{"formula": "O solute at the Σ13 (510)/[001] symmetrical tilt grain boundary of fcc Cu", "case": "1 solute atom per 0.98 nm²", "xc": "r2SCAN", "remark": "this method missed its lab check", "segregation energy from an interstitial site in bulk Cu (negative if bound) (most stable site) [eV]": -1.34}